Simulation summary

tetragonal Ba2Zn3As2O2 (I4/mmm)
functional: r²SCAN
energy of formation: -1.47 eV per atom

trigonal SnZrS2Se2 (P3m1)
functional: r2SCAN+rVV10
remark: doubtful: it includes the strain energy of another functional's geometry
energy of formation: -1.10 eV per atom

orthorhombic Y2WO6 (yttrium oxytungstate) (Cmce)
functional: rSCAN
remark: doubtful: it includes the strain energy of another functional's geometry
energy of formation: -3.20 eV per atom
expt.: Y2WO6 (P2/c): formation enthalpy = -2929 kJ/mol, or -3.373 eV/atom

CsRbCa2I6 (P4/mmm)
functional: PET-OMat-S+D3(BJ) (machine-learned potential)
energy of formation: -1.86 eV per atom

Ba2ZrTiO6 (Pmm2)
functional: r²SCAN
remark: doubtful: it includes the strain energy of another functional's geometry
energy of formation: -3.51 eV per atom

tetragonal Ga2AlPAs2 (I-4m2)
functional: r²SCAN
energy of formation: -0.53 eV per atom

monoclinic MgCdZn4O6 (magnesium cadmium zinc oxide) (Cm)
functional: PBEsol
energy of formation: -1.67 eV per atom

rhombohedral Ti-Mo compound TiMo (R-3m)
functional: PBE
energy of formation: 0.17 eV per atom

Pt3SSe5 (P3m1)
functional: MACE-MPA-0 (machine-learned potential)
remark: doubtful: it includes the strain energy of another functional's geometry
energy of formation: -0.33 eV per atom

monoclinic Mg4Sb2BrCl (P2/m)
functional: PET-OMat-S (machine-learned potential)
remark: doubtful: the cells may differ in a second way, such as a distortion that only some of them made, so their differences needn't come from the stated change
energy of formation: -0.82 eV per atom

AlB5N4As2 (P3m1)
functional: r2SCAN+rVV10
energy of formation: 0.06 eV per atom

orthorhombic LuNbSi2 (lutetium niobium silicide) (Pmc2_1)
functional: r2SCAN+SOC
remark: doubtful: it includes the strain energy of another functional's geometry
energy of formation: -0.71 eV per atom

tetragonal MgGeO2 (P4mm)
functional: rev-vdW-DF2
energy of formation: -1.81 eV per atom

orthorhombic Ni-Cu compound NiCu3 (Cmmm)
functional: PET-OMat-S (machine-learned potential)
energy of formation: 0.04 eV per atom

tetragonal PbCdS2 (lead cadmium sulfide) (I4/mcm)
functional: PBE
energy of formation: -0.42 eV per atom

Ba2YNbO6 (P4/mmm)
functional: PBE
energy of formation: -2.98 eV per atom